First-principles data

* WMoTeSe3 (space group P1), +2% uniaxial strain along [001]: r2SCAN+rVV10 directionally averaged hole effective mass (harmonic mean) 0.959 m0, E(ε) − E(0) 4.386 meV atom⁻¹, σ (uniaxial, tension positive) 3.128 GPa
* tetragonal SnSiO4 (space group I41md), +1% uniaxial strain along [001], other dimensions held: DFT (PBE) mean nearest-neighbor separation 1.831 angstrom, shortest center-to-vertex distance in the Sn coordination polyhedron 2.041 angstrom, longest Sn–X distance (X = first-shell neighbor) 2.080 angstrom
* monoclinic SnGeSi4N8 (space group Pm), -1% biaxial strain in the (001) plane: GFN1-xTB (tight binding) directionally averaged hole effective mass (harmonic mean) 2.485 m0, E(ε) − E(0) 2.174 meV atom⁻¹, mean in-plane stress σ_∥ (positive = tensile) -2.999 GPa
* monoclinic HfMo2TiO8 (space group P2/m): r2SCAN meta-GGA magnetization M 0.33 Bohr magnetons per atom
* LuTaS4 (space group P-4m2): DFT (PBEsol) (remark: doubtful) computed band gap 0.00 eV
* tetragonal V3Fe3Co2 (space group P-4m2), -0.5% biaxial strain in the (001) plane: DFT-LDA N(E) within ~0.2 eV of E_F 1.155 states/eV per atom, spin polarization P close to the Fermi level -12.65 %, maximum atom-resolved spin moment 2.002 μ_B, E(ε) − E(0) 0.590 meV atom⁻¹, mean in-plane stress σ_∥ (positive = tensile) -1.395 GPa
* rhombohedral PbGe2C (space group R3m), on the lattice of SnGe2C: rev-vdW-DF2 N(E) within ~0.2 eV of E_F 0.074 states/eV per atom
* L10 NiCu: PET-OMat-S (machine-learned potential) volume 11.2 Å^3/atom